Calculated properties

* hexagonal TiPdGe (P-6m2), (11-20) surface plane, 8.5 Å film: GGA-PBEsol work function Φ 4.47 eV
* La2ZrPd9 (P4/mmm), neutral Pd interstitial, 24-atom cell: r²SCAN mean density of states in a window of roughly ±0.4 eV centred on EF 0.223 states/eV per atom
* hexagonal Mg2Zr3Pd3 (P63/mcm), neutral Zr antisite on the Mg site, 32-atom cell, from the pure elements: GGA-PBEsol E_form 0.73 eV
* Ni2SnSb, (010) film, about 10 Å thick (on the ordered crystal's own axes), with Au for the outermost Sn: GGA-PBEsol work function Φ 4.83 eV
* rhombohedral Ca4Ag3Ge (R-3m), Bi-on-Ge substitution, 1 in 4: r²SCAN mean density of states in a window of roughly ±0.4 eV centred on EF 0.437 states/eV per atom
* orthorhombic Ba4SbS2 (Cmcm), (110) surface plane, 8.9 Å film: BEEF-vdW conduction band minimum below the vacuum level 2.38 eV
* rhombohedral Ag3CuF8 (R-3m): SCAN+rVV10 maximum site-projected spin moment 1.090 μ_B
* trigonal Mg6IrPd2 (P-3m1): GGA-PBEsol mean density of states in a window of roughly ±0.2 eV centred on EF 0.361 states/eV per atom, Hill shear modulus 27.11 GPa, VRH Young's modulus 72.62 GPa, single-crystal elastic constant C11 146.4 GPa, single-crystal elastic constant C12 60.96 GPa, single-crystal elastic constant C13 34.12 GPa